First-principles data

| Compound | Space group | System | Functional | Specific surface energy [J m⁻²] |
|---|---|---|---|---|
| YCo₂Ga₂(100) surface | I4/mmm | t_film = 8.0 Å | MACE-MPA-0 (machine-learned potential) | 1.45 |